## CrPd3Au (C2/c)
PBEsol results
remark: not the ground state
mean density of states in a window of roughly ±0.2 eV centred on E<sub>F</sub>: 1.216 states/eV per atom
spin polarisation in the vicinity of the Fermi level: 58.05 %
polycrystalline shear modulus in the Voigt-Reuss-Hill approximation: 54.64 GPa
Young's modulus (Voigt–Reuss–Hill average): 148.8 GPa
largest on-site spin moment: 3.093 μB
Poisson's ratio (Hill): 0.361

## Ti<sub>2</sub>Pd<sub>2</sub>In, (100)-cut slab, thickness t ≈ 11 Å (ordered-cell indices), Pt substitution at the outermost Pd sites
vdW-DF-cx results
remark: doubtful: the cells may be in different spin or electronic states, so their differences needn't come from the stated change
mean density of states in a window of roughly ±0.2 eV centred on E<sub>F</sub>: 1.126 states/eV per atom

## BaPt<sub>4</sub>B<sub>4</sub> (I4/m)
HSE06 results
mean density of states in a window of roughly ±0.2 eV centred on E<sub>F</sub>: 0.163 states/eV per atom

## Ti2NbZn3 (P4/mmm), (110) surface, 4.0 Å film
HSE06 results
mean density of states in a window of roughly ±0.2 eV centred on E<sub>F</sub>: 0.886 states/eV per atom

## YPt<sub>2</sub>Pd<sub>3</sub> (0001) surface (R-3m), 14.0 Å thin film
PBEsol results
mean density of states in a window of roughly ±0.2 eV centred on E<sub>F</sub>: 0.887 states/eV per atom

## CaInN, (100) film, about 11 Å thick (on the ordered crystal's own axes), with Tl for the outermost In
HISS results
mean density of states in a window of roughly ±0.2 eV centred on E<sub>F</sub>: 0.117 states/eV per atom

## V<sub>4</sub>Mo (R-3m)
r²SCAN results
mean density of states in a window of roughly ±0.2 eV centred on E<sub>F</sub>: 1.354 states/eV per atom

## UAsS (100) surface (P4/nmm), 3.8 Å thin film
PBEsol results
mean density of states in a window of roughly ±0.2 eV centred on E<sub>F</sub>: 1.890 states/eV per atom
spin polarisation in the vicinity of the Fermi level: 93.56 %
largest on-site spin moment: 1.054 μB